| Crystal | Symmetry | System | Functional | Result |
|---|---|---|---|---|
| Tl2CuCl2Br2 | No. 139 | - | r2SCAN | ΔH_f -0.91 eV atom⁻¹ |
| HfZr4N5 | No. 139 | biaxially strained by +2.25% in the (110) plane | r2SCAN | ε_⊥ (normal to the (110) plane) -0.902 % |
| Ta3Fe2Au | P4/mmm | on the lattice of Zr3Fe2Au | PBEsol | mean density of states in a window of roughly ±0.2 eV centred on E_F 0.936 states/eV per atom; spin polarization P close to the Fermi level 28.68 %; largest on-site spin moment 1.245 Bohr magnetons |
| MgGeH6 | No. 148 | - | MN12-SX | theoretical band-gap energy 1.36 eV |